Computed values

Task: estimate the r²SCAN result for a strontium substitutional on aluminum (Sr(Al)) in sapphire (aluminium oxide) (q = -1, Sr displaced from the lattice site after relaxation).
Answer: distance r(Sr–O) to the 3 nearest O atoms adjacent to Sr or to its site before relaxation 2.14 Å, k_stretch(Sr–O) for the 3 nearest O neighbouring Sr or its starting site 14.0 eV/Å², Sr–O distance (4th to 6th nearest O among the neighbors of Sr and of its initial site) 2.46 Å and k_stretch(Sr–O) for the 4th–6th closest O to Sr among those adjacent to it or to its initial site 2.8 eV/Å²